DFT results

Task: estimate the ωB97M-V//ωB97X-D3(BJ) result for gaseous Sb(SH)2 (name: bis(sulfanyl)antimony) (remark: not checked against measurements).
Answer: vertical IE 7.48 eV, adiabatic IE 7.33 eV, EA_vert 1.24 eV, adiabatic electron affinity EA_ad 1.85 eV and vertical detachment energy (VDE) of the anion 2.01 eV

Q: What does ωB97M-V//ωB97X-D3(BJ) give for gaseous O2 (name: oxygen) (remark: not checked against measurements; unsure, as CCSD(T) disagrees)?
A: The vertical IE is 12.68 eV.